SnHfS2Te2 (P3m1, No. 156)
functional: DFT (r2SCAN)
computed band gap: 0.00 eV